HSE06 on r2SCAN geometries gives Ir_i in amorphous GeO2 (charge +2, Fermi level at mid-gap, mean over cells' lowest sites) (remark: not checked against measurements; a learned potential made the glass) a solution energy referenced to the isolated Ir atom of -3.37 eV.

ωB97M-V/C-PCM//B3LYP-D4 predicts that the aqueous cleavage of the Si-O bond of SiF3-OAl(OH)2(H2O) (a cluster model of a silicate of Al) by HF2⁻ (3 further explicit waters, etchant at 1 mol/L, a second alternative to the lowest path found, associative path) (remark: this method missed its lab check; the metal has fewer neighbors than in many solids, so may react far more easily than its film; the metal may hold too few waters; forms with a further bridge, which can be much lower, were left out) has a Gibbs free energy barrier at 25 °C (largest rise from the reactants or any preceding minimum) of 54.5 kJ/mol.

r2SCAN ΔSCF on r2SCAN+rVV10 geometries predicts that a Cl atom (in BCl2; bonded to B, and to Al of the surface) of reacted BCl3 (split into BCl2 (on Al and O) and Cl (on Al)) on bare amorphous Al2O3 substrate (coverage 0.90 per nm²) (remark: its lab check passed, but had no case like this; one small patch, and a learned potential made the glass; other products may be lower) has a Cl 2p3/2 core ionization energy (relative to the vacuum level of the surface with no adsorbate, calibrated using one experimental peak) of 205.84 eV.

r2SCAN+rVV10 gives orthorhombic antipolar HfO2 (space group No. 61, Pbca) containing erbium on 6.25% of its cation sites and charge-balancing oxygen vacancies on 1.56% of its O sites (clamped to the polar phase's (111) plane at 0% biaxial strain, in its own lowest orientation, one quasi-random Hf30Er2O63 cell) (remark: not checked against measurements) a minimum pseudocubic lattice parameter of 5.036 Å, a bpc (apc ≤ bpc ≤ cpc) of 5.068 Å and a maximum pseudocubic lattice parameter of 5.226 Å.

r2SCAN+rVV10 predicts that an I(Se) center in orthorhombic germanium selenide has a Bader charge of the I atom in charge state +1 of -0.34 e.

LDA gives layered hexagonal (held flat) AlN with Mg on 8.33% of the cation sites and Ti on 8.33% of the cation sites (clamped to the wurtzite phase's (0001) plane at +1% biaxial strain, one quasi-random Al40Mg4Ti4N48 cell) (remark: not checked against measurements) an energy relative to the wurtzite film of 213.0 meV per formula unit.

r2SCAN ΔSCF on r2SCAN+rVV10 geometries predicts that a surface Ti atom (bonded to 5 N, and to Cl of the adsorbate; 0.1 Å above the adsorbate-free surface's top heavy atom; one of 2 alike) beside reacted SOCl2 (split into OS (on Ti) and 2 × Cl (on Ti)) on clean (100) surface of TiN (coverage 0.86 per nm²) (remark: its lab check passed, but had no case like this; its calibration, in a metal, may not carry over; other products may be lower) has a Ti 2p3/2 core-level binding energy (CLBE, Fermi-level reference, aligned to one measured peak) of 455.33 eV.

r2SCAN on r2SCAN+rVV10 geometries predicts that a free-standing (001) film of 6 cation layers cut from polar orthorhombic (Pca21) ZrO2 (polar axis c, 1×2 cell, with 2 × (OH⁻ added on the positive face and H⁺ added on the negative face), doped with 2 Sc for Zr and 1 O vacancy per 53 Å² cell, dopants in the outermost cation layer at the polarization's positive face) (remark: not checked against measurements; includes a lasting rearrangement of the host) has a solution energy of Sc taking up bixbyite Sc2O3 and giving off monoclinic ZrO2 of 0.025 eV per Sc.

PBEsol ΔSCF on r2SCAN+rVV10 geometries gives a Cl atom (bonded to Hf; Cl-Hf 2.34 Å; one of 2 alike) of intact adsorbed HfCl4 on a-SiO2 capped with 2.1 trimethylsiloxy and 2.1 OH groups per nm² (coverage 0.69 per nm²) (remark: not checked against measurements; one small patch, and a learned potential made the glass; the surface is metastable, as it has a lower form) a Cl 2p3/2 BE shift (reference: Cl attached to Hf in HfCl4 vapor) of -2.51 eV.

DD-PBE0 on HSE06 geometries predicts that a Ti(Hf) center in o-hafnium oxide in #29 (charge -1, spin 1/2, about C1 symmetry, nucleus: Ti with 7 O at 2.03 to 2.39 Å, part of the defect and with the most spin) (remark: transition-metal guests' couplings missed their lab check; the electron may be partly the host's own; the orbital term is left out, and may be large) has an axial component of the ⁴⁷Ti hyperfine tensor, (A∥ − a_iso)/2 of 17.7 MHz.

HSE06 on r2SCAN geometries predicts that an In atom (neighbours O at 2.03, 2.14, 2.16, 2.16, 2.20 and 2.34 Å; nearest metal Ga at 2.99 Å; 3.33 Å from the defect) at interstitial H (charge +1; as a hydroxyl; nearest metals Ga at 2.6 Å, Ga at 2.6 Å, Ga at 2.7 Å, Ga at 3.1 Å and In at 3.3 Å) in amorphous In-Ga oxide (In:Ga = 1:2) (remark: such values missed their lab check, which had only other elements; a learned potential made the glass; includes a lasting rearrangement of the glass) has a ¹¹⁵In quadrupolar coupling constant C_Q of 220 MHz and an electric field gradient asymmetry parameter of 0.77.

r2SCAN gives a Sr(Hf) center in HZO in #7 (net spin 1 μB at charge -1 and 0 μB at charge -2) (remark: one charge is never the lowest (negative U); the host also self-traps holes; such energies were too low in their lab check) a vertical optical ionization energy, hole to the valence band, initial charge state -1 of 1.76 eV.

optB86b-vdW on r2SCAN geometries gives Mo diffusion by exchange with a vacancy in tantalum nitride in #189 (on Ta's site, paired with a vacancy of Ta, rich limits set by the pure elements or spontaneous vacancies, ignoring other compounds) (remark: the same calculation in r2SCAN missed its lab check; may not be converged with the cell's size; diffusion in real samples may be far faster) an activation energy of diffusion with equilibrium vacancies, Ta-rich of 6.74 eV and an activation energy of diffusion with equilibrium vacancies, N-rich of 4.06 eV.

r2SCAN on HSE06 geometries gives an Au(In) center in zinc-blende indium phosphide (charge +1, spin 3/2, about Td symmetry, nucleus: In with 4 P at 2.55 to 2.59 Å, 4.14 Å from the atom with the most spin, mean of 12 alike) (remark: the ground state is unsure; the isotropic part lacks core polarization; in a test radical the isotropic part was over 25% off the all-electron value) a Fermi contact hyperfine parameter a of ¹¹⁵In of -12.9 MHz and an anisotropic ¹¹⁵In hyperfine interaction constant b (A∥ = a + 2b) of 2.70 MHz.

r2SCAN+rVV10//rev-vdW-DF2 gives the elementary step Ru(acac)2(CO)2* → Ru(acac)2(CO)* + CO* on Ru(0001) with 23.9 B nm⁻² preadsorbed (1.59 nm² cell, acac: acetylacetonate) (remark: the same calculation in rev-vdW-DF2 missed its lab check on clean surfaces' barriers; the surface itself rearranges; the barrier may be too high, as the path starts above the reactants' lowest state; the saddle has no imaginary mode on a rigid slab; the search may have missed a lower arrangement of the layer) an activation energy (Ea) relative to the adsorbed reactant state of 1.13 eV.

HSE06 predicts that a Rh(Ga) center in α-gallium oxide in #167 (with the pure elements as reservoirs) (remark: a hybrid suits this metal reservoir poorly; not checked against measurements) has a formation energy with the Fermi level at midgap of 2.70 eV, an equilibrium charge state for a mid-gap Fermi level of 0.00 e, a defect formation energy at the valence band maximum (q = +3) of 0.11 eV, a defect formation energy at the valence band maximum (q = +2) of 0.35 eV, a defect formation energy at the valence band maximum (q = +1) of 1.07 eV and a defect formation energy at the valence band maximum (q = 0) of 2.70 eV.

r2SCAN ΔSCF on HSE06 geometries gives a Hf atom (bonded to 6 O at 2.02 to 2.39 Å and 1 N at 2.10 Å; bonded to the added N; 1.3 Å into the monoclinic HfO2 from the interface) at an O vacancy with added N (charge -1; 0.3 Å into the monoclinic HfO2 from the interface) in a stack of amorphous SiO2 with a monoclinic HfO2(001) overlayer (remark: atoms' shifts narrowly missed their lab check; one small model of the interface; the frozen core made Hf's shifts 21% too large in test molecules) a shift in the hafnium 4f binding energy from its average in the interior of the monoclinic HfO2 in the structure without the defect of -0.58 eV.

RPBE on rescaled r2SCAN geometries predicts that a suspended 0.59 nm diameter [0001]-oriented nanowire of Ni2Al3 in #164 (10 atoms per repeat, as Al6Ni4, 300 K, current along the wire) (remark: not checked against measurements; gapped, so only thermal carriers conduct and the value is very unsure) has a ballistic conductance of 0.319 G₀, a Sharvin conductance per unit cross section GSh/A of 0.0863 ×10¹⁵ S/m², a ballistic G/A as a fraction of the bulk value of 0.192 and a relative conductivity σ/σ_bulk (constant-τ approximation, same τ for both) of 0.0633.

HSE06 on r2SCAN geometries gives an In atom (bonded to 5 O at 2.11 to 2.21 Å) in amorphous 10:1:1 indium-gallium-zinc oxide (defect-free, quenched sample 7) (remark: such values missed their lab check, which had only other elements; a learned potential made the glass) a ¹¹⁵In quadrupolar coupling constant C_Q of 200 MHz.

HSE06 gives a nearest-neighbor P(Si)–C(N) pair in disilicon dinitride oxide in #36 (charge -1, spin 1/2, about C1 symmetry, nucleus: N with 2 Si at 1.72 to 1.73 Å and 1 P at 1.74 Å, 1.74 Å from the atom with the most spin) (remark: this charge is never the stable one) a ¹⁴N principal hyperfine coupling constant (smallest in magnitude) of 22.5 MHz, a principal component of A(¹⁴N) with the second-largest magnitude of 22.6 MHz, a largest-magnitude principal value of the ¹⁴N hyperfine tensor of 27.3 MHz and a core spin-polarisation contribution to the ¹⁴N Fermi contact term of -0.84 MHz.

r2SCAN gives a free-standing 2.84 nm thick (111) film of Al2Sc in Fd-3m (25 atomic layers, both faces Al-terminated and cut 1.64 Å above the next Sc layer) (remark: not checked against measurements) an E − E_bulk per atom (0 K, μ of excess atoms set to that of metallic Al) of 0.078 eV per atom and a 0 K surface excess energy per nominal area with a metallic Al reservoir for off-stoichiometric atoms of 0.98 J/m^2.

r2SCAN+rVV10//rev-vdW-DF2 gives the net process consuming one W(CO)6(g) and 18/5 CH3CH(CH3)OH(g) and releasing 24/5 CH3C(CH3)O(g) and 12/5 CO2(g) per atom of solid W deposited (remark: this method missed its lab check, putting depositions too far uphill) a ZPE-uncorrected reaction energy (electronic energies only) of -0.79 eV, a reaction Gibbs energy at 200 °C with all gaseous species at partial pressures of 1 bar of -2.89 eV, a reaction Gibbs energy at 300 °C with all gaseous species at partial pressures of 1 bar of -3.28 eV and a reaction Gibbs energy at 400 °C with all gaseous species at partial pressures of 1 bar of -3.67 eV.

PW6B95-D3(BJ)//ωB97X-D3(BJ) predicts that the vapor-phase conversion of Co(CH2CHCH2)(CO)2 into Co(CH2CHCH2)(C2H5)I(CO)2 via CH3CH2I oxidative addition (remark: the same calculation in ωB97M-V missed its lab check on transition metals' reaction enthalpies; the path may end in a higher isomer of the product) has a ΔrH(298 K) of -39.5 kJ/mol.

r2SCAN gives Gd on Al's site in InAl3P4 in P-43m (an ordered alloy) a Bader charge of the Gd atom in charge state 0 of 1.72 e.

harmonic transition-state theory on rev-vdW-DF2 gives AlH2(C5H5)* → AlH2* + C5H5* over Al/Co-terminated CoAl(110) (remark: this method missed its lab check on barriers; an adsorbate's ring lies on the surface, and has nearly left its metal; the program warned about an electronic state) a 200 °C forward rate constant, log10(k/s⁻¹) of 6.6, a 300 °C forward rate constant, log10(k/s⁻¹) of 7.8 and a 400 °C forward rate constant, log10(k/s⁻¹) of 8.7.

HSE06 on r2SCAN geometries predicts that an O atom (bonded to 1 Ga and 3 Zn at 1.87 to 2.19 Å) in amorphous Ga-Zn oxide (Ga:Zn = 1:2) (defect-free, quenched sample 3) (remark: such values missed their lab check; a learned potential made the glass; the sign means little, as η is near 1) has a ¹⁷O quadrupolar coupling constant C_Q of 3.13 MHz.

r2SCAN-D4//ωB97X-D3(BJ) predicts that the gas-phase dissociative ionization e⁻ + Zr(NMe2)3(O2CH) → Zr(NMe2)3⁺ + O2CH + 2 e⁻ (remark: not checked against measurements) has a thermochemical onset at 0 K of 10.49 eV.

HISS predicts that an interstitial H atom near the interface of a HfO2 layer on Ge(001) (3.9 Å into the Ge from interface 1, the upper (001) face of Ge against HfO2, bonded to 1 Ge at charge +1, bonded to 1 Ge at charge -1, Fermi level at the VBM of Ge, against H2 molecules) (remark: one site in one model; its depth differs with its charge; not checked against measurements) has an E_f (q = -1) of 2.16 eV.

HSE06 + a hydrogenic model with r2SCAN's band mass gives a B(i) center in zinc-blende cadmium telluride (remark: a lower state may be missing; spin-orbit coupling matters here, and is left out; this method missed its lab check) a (+1/0) defect level above the top of the valence band of 1.56 eV and a (+1/0) defect level below the bottom of the conduction band of 0.01 eV.

r2SCAN gives Si on Ge's site next to Si on Ge's site in alpha-quartz GeO2 in P3121 (charge 0, C1 symmetry, local vibrational mode: the 10th highest of 16, in a phonon gap) a fraction of the mode's kinetic energy on the other of the two defect Si atoms of 0.31, a mode kinetic energy fraction on O at 1.63 Å from the defect Si atom (higher value of 2 such neighbors) of 0.25, a mode kinetic energy fraction on O at 1.63 Å from the defect Si atom (lower value of 2 such neighbors) of 0.14, a mode kinetic energy fraction on the larger contributor of 2 nearby Ge atoms of 0.08, a squared amplitude of the normalized mass-weighted eigenvector on a nearby Ge atom (smaller value of 2 such atoms) of 0.07 and a fraction of the mode's kinetic energy on one of the two Si atoms of the defect of 0.03.

PBEsol on HSE06 geometries predicts that a nearest-neighbor Si(Zr)–C(O) pair in m-zirconia (charge -1, spin 1/2, on the O site with 4 Zr at a mean 2.21 Å, about C1 symmetry, nucleus: Si with 3 O at 1.66 to 1.73 Å and 1 C at 1.86 Å, part of the defect, 1.86 Å from the atom with the most spin) (remark: this charge is never the stable one) has a Voronoi atomic spin population ρ of 0.005 electrons.

rev-vdW-DF2 predicts that a parallel bilayer of H-WTe2 on SnS2 in AbC BcB stacking (sites lettered from the bottom, anions in capitals, strained to a common lattice) (remark: not checked against measurements; rough, as the gap is nearly or fully closed) has a theoretical band gap of 0.01 eV.